{"compound": "bare Cu(111)", "system": "H2O adsorbed on a full inhibitor layer of 3-hexyne (bound by hexyne → C6H9* + ½ H2; 2.7 per nm²), 1.48 nm² cell, gas at 10 Pa", "method": "transition-state theory on rev-vdW-DF2//r²SCAN+rVV10", "remark": "r2SCAN+rVV10 missed its lab check on layers' densities and losses", "log10 of the equilibrium fractional coverage by the intact molecule, ignoring reactions (250 °C)": -7.9}
{"compound": "otherwise Cl-saturated Ge(001)(2×1)", "system": "reaction BH3(g) → BH2* + H* (dissociative adsorption) at the two atoms of one dimer (bare Ge and bare Ge), 2.56 nm² cell", "method": "RPBE//r²SCAN+rVV10", "remark": "not checked against measurements; other bonds change too", "reaction energy (from the separated reactants to the product) [eV]": -0.94}
{"compound": "one Al atom on free-standing monolayer 1H-MoS2 with one Mo vacancy", "method": "r²SCAN+rVV10", "remark": "this method missed its lab check", "binding energy (at its deepest site, against the free atom, positive if bound) [eV]": 8.08, "energy relative to bulk Al (at its deepest site) [eV]": -4.35, "energy relative to an adatom on the pristine sheet (at its deepest site) [eV]": -6.51}
{"compound": "β-Si3N4(0001) surface with 6.0 NH2 and 6.0 NH groups per nm²", "system": "N atom (in AlCl2H5HfN3; bonded to 2 H and Hf) of the adsorbed product of the step Hf-N-H* + AlCl3 → Hf-N-AlCl2* + HCl (earlier: HfCl4 binds at N-H and loses Cl as HCl, then NH3 replaces the grafted group's Cl with NH2, releasing HCl (three times)), coverage 0.67 per nm²", "method": "r²SCAN ΔSCF on r²SCAN+rVV10 geometries", "remark": "not checked against measurements; the product may have lower forms", "core-level N 1s binding-energy shift (relative to N bonded to 3 H in gaseous NH3) [eV]": -4.77, "initial-state part of the N 1s shift (relative to N bonded to 3 H in gaseous NH3) [eV]": -2.14, "final-state (screening) part of the N 1s shift (relative to N bonded to 3 H in gaseous NH3) [eV]": -2.63}
{"compound": "reaction TiCpCl2* + AlH(CH3)2Cl* → Ti(CH3)CpCl2* + AlH(CH3)Cl* on Al-terminated Al3Ti(110)", "method": "RPBE//rev-vdW-DF2", "remark": "a much lower path may exist", "activation barrier from the separately adsorbed reactants [eV]": 1.74}
{"compound": "V_O–2H complex near the interface of a-Al2O3 on a-InGaZn4O7", "system": "0.1 Å into the amorphous Al2O3 from interface 1", "method": "TASK", "remark": "one site in one model; the passivant doesn't stay bonded at the defect; the same calculation in HSE06 missed its lab check", "transition level above valence band of amorphous InGaZn4O7 (+4/+2) [eV]": 0.66}
{"compound": "zincblende Ga0.75Sc0.25N with 12.5% In cation substitution", "system": "stress-free, one quasi-random Ga30Sc12In6N48 cell", "method": "DFT (LDA)", "remark": "the same calculation in HSE06 missed its lab check", "calculated band gap (counting any defect levels) [eV]": 2.13}
{"compound": "polar orthorhombic (Pca21) HfO2 with uncompensated vacancies on 6.25% of the O sites", "system": "stress-free, Hf32O60 cell, uniform polarization reversal through the tetragonal structure", "method": "DFT-PBEsol", "remark": "not checked against measurements", "switching barrier [meV per formula unit]": 70.4, "energy of the reversed state relative to the start, with the dopants left in place [meV per formula unit]": 0.1, "spontaneous polarization (half the charge switched along c) [μC/cm²]": 57.1}